DFT results

BaAl4O7 [Pnma] | HSE06 hybrid DFT | electronic permittivity 2.71 | refractive index 1.65 | birefringence 0.004 | reflectance below the gap 0.059 | electronic polarisability 14.0 Å³ per formula unit
V3CP [Cmcm, no. 63] | r2SCAN meta-GGA | resistivity at 300 K 53.0 μΩ cm